First-principles data

Formula & Case & Functional & Remark & Number of original slab bonds still broken between the remaining atoms after relaxation & Count of newly formed bonds among the remaining slab atoms after relaxation \\
\hline
restructured form of amorphous SiO$_2$ with F & one impact of a neutral 25 eV Ar atom, incident along the normal, aimed at a point 0.1 Å from the highest atom, which is F, on a line that passes 0.10 Å from F 0.8 Å above the top and 1.02 Å from Si 0.4 Å below the top, slab at 0 K & r²SCAN molecular dynamics & not checked against measurements; a longer run might end differently; the slab is thin for this impact; one trajectory, not a mean; a learned potential made the glass & 1 & 2 \\